At the DFT-r2SCAN level, monoclinic CdSiO$_{3}$ (cadmium metasilicate) (space group Cm) shows a mean first-shell distance at the Cd site of 2.243 Å.

According to DFT-PBE, monoclinic SnCd$_{6}$SeTe$_{6}$ (space group Cm) (remark: doubtful: the result may have an error that comes from the set-up or the analysis) has a mean first-shell distance at the Cd site of 3.016 Å.

According to DFT-PBEsol, monoclinic CdCrSi (space group C2) has a mean first-shell distance at the Cd site of 3.039 Å.

At the DFT-r2SCAN level, Cd2YNbO6 (space group Cc) shows a mean first-shell distance at the Cd site of 2.275 Å.